formula; symmetry; theory; remark; formation energy per atom [eV per atom]
Mg2LaSbO6; R-3; WC; doubtful: it includes the strain energy of another functional's geometry; -2.46